Calculated properties

Crystal  Space group  Functional  Remark  Result  experiment
tetragonal TiTc2Ga  No. 123  DFT-r2SCAN  the magnetic order is undecided  largest site-resolved magnetic moment 0.44 μB; magnetization 0.00 T; abs((N_↑ − N_↓)/(N_↑ + N_↓)) at E_F 0.0 %; energy advantage of parallel spin alignment over the best alternative arrangement -2.9 meV per magnetic atom  -
rhombohedral Hg3WO6  No. 148  DFT-r2SCAN  -  crystallographic density D_x 4.80 g/cc; decomposition energy (negative if stable) 179 meV per atom; E_coh 3.65 eV per atom  -
monoclinic TlGeTe2  No. 12  r2SCAN+rVV10  -  magnetic moment per atom 0.00 μ_B/atom  -
trigonal LiEuCu2P2  No. 164  DFT-r2SCAN  -  largest site-resolved magnetic moment 6.63 μB; magnetization 0.00 T; abs((N_↑ − N_↓)/(N_↑ + N_↓)) at E_F 0.0 %; energy advantage of parallel spin alignment over the best alternative arrangement -4 meV per magnetic atom  -
orthorhombic RbCaAlF6  No. 74  DFT-r2SCAN  -  average volume per atom 14.9 A^3/atom  -
monoclinic HgPdS2  No. 12  DD-RSH-CAM with spin-orbit coupling  -  calculated energy band gap 1.95 eV  -
cubic ZrAuIn  No. 216  DFT-r2SCAN  -  formation energy -0.62 eV per atom  -
SrFe2O4  Ama2  PBE+U  -  largest site-resolved magnetic moment 3.56 μB; magnetization 0.00 T; energy advantage of parallel spin alignment over the best alternative arrangement -361 meV per magnetic atom  -
rhombohedral B3AsS2  No. 160  DFT-r2SCAN  -  r2SCAN electronic dielectric constant 6.58  -
orthorhombic ScMnAl  No. 74  DFT-r2SCAN  -  crystallographic density D_x 3.99 g/cc; decomposition energy (negative if stable) -1 meV per atom; E_coh 4.01 eV per atom; electronic density of states at the Fermi level N(E_F) 0.76 per eV per atom  -
monoclinic Tl5Lu3Y2O10  No. 12  HSE06+D3  -  calculated energy band gap 2.60 eV  -
4H-SnS2  P63mc  r2SCAN+rVV10  -  crystallographic density D_x 4.38 g/cc; decomposition energy (negative if stable) -86 meV per atom; E_coh 3.73 eV per atom  SnS2 (P-3m1): density = 4.6 g/cm³ (specific gravity relative to water), cohesive energy = 3.49 eV per atom (heats of formation)